First-principles data

formula  symmetry  method  result
SrLaCuTeS2  Cmcm  r2SCAN+rVV10  mean Bader charge (Sr) 1.53 e; mean Bader charge (La) 1.84 e; mean Bader charge (Cu) 0.26 e; mean Bader charge (Te) -1.07 e; mean Bader charge (S) -1.28 e
Rh2VTe6 (rhodium vanadium telluride)  C2/m  r2SCAN+rVV10  mean Bader charge (Rh) -0.21 e; mean Bader charge (V) 1.14 e; mean Bader charge (Te) -0.12 e
intermetallic Mg4Ag3Sn  R-3m  r2SCAN meta-GGA  mean Bader charge (Mg) 1.55 e; mean Bader charge (Ag) -1.48 e; mean Bader charge (Sn) -1.79 e
Ca6AlCr3Si6O24  C2/c  r2SCAN+U  mean Bader charge (Ca) 1.61 e; mean Bader charge (Al) 2.61 e; mean Bader charge (Cr) 1.93 e; mean Bader charge (Si) 3.30 e; mean Bader charge (O) -1.58 e
intermetallic Ti2WSn  P4/mmm  r2SCAN meta-GGA  mean Bader charge (Ti) 1.13 e; mean Bader charge (W) -1.21 e; mean Bader charge (Sn) -1.06 e
Cu2AsPO7  Cm  r2SCAN+U  mean Bader charge (Cu) 1.34 e; mean Bader charge (As) 2.90 e; mean Bader charge (P) 3.89 e; mean Bader charge (O) -1.35 e
Li2GeSeS2  Cmc21  r2SCAN meta-GGA  mean Bader charge (Li) 0.89 e; mean Bader charge (Ge) 1.29 e; mean Bader charge (Se) -0.78 e; mean Bader charge (S) -1.14 e
intermetallic In2Sn2Bi  P-3m1  r2SCAN+rVV10  mean Bader charge (In) 0.09 e; mean Bader charge (Sn) -0.04 e; mean Bader charge (Bi) -0.11 e